Simulation summary

hexagonal LuYIr6B3C (P-6m2)
functional: revPBE
remark: doubtful: it includes the strain energy of another functional's geometry
formation energy referenced to the P6/mmm phases of LuYIr6B4 and LuYIr6C4: -5.405 meV per atom